Simulation summary

Within PET-OMAD-S (machine-learned potential), Mg2InSbO6 [R3] (-2% [0001] uniaxial strain) is found to have an energy relative to the unstrained cell of 2.782 meV/atom and a uniaxial stress, positive in tension of -3.842 GPa.
Within rVV10, VNb2WSe8 [Pmm2] (remark: without LO-TO splitting) is found to have a highest zone-center phonon of 300 cm⁻¹.
LaAsO3 [R3m] was studied in MACE-MPA-0 (machine-learned potential), where its elastic constant C44 equals 5.75 GPa, its Poisson's ratio (Hill average) equals 0.413, its longitudinal speed of sound in a polycrystal equals 3.796 km/s, its transverse speed of sound in a polycrystal equals 1.464 km/s and its elastic Debye temperature equals 178.9 K.
rocksalt CaO was studied in rigid-ion Morse (force field), where its bulk modulus equals 120 GPa. Experiment gives it a bulk modulus of 105.9 GPa (polycrystal, 298 K, adiabatic).
C8H6Se2 [P2_1/c] (under 6 GPa pressure) was studied in HSE06+D3(BJ), where its lowest optical phonon at the zone centre (negative if imaginary) equals 57.78 cm⁻¹.
KV2Br6 [P-31m] (ferromagnetic (11-20) planes stacked antiferromagnetically) was studied in DFT-PBEsol, where its volume equals 30.5 Å³ per atom.
BaHfSb2O8 [C2/m] ((001) biaxial strain, ε = +0.75%) was studied in DFT-PBEsol, where its electron effective mass equals 0.45 electron masses.
Zn4SSe3 [Amm2] was studied in hybrid DFT (HSE06), where its calculated band gap equals 2.53 eV.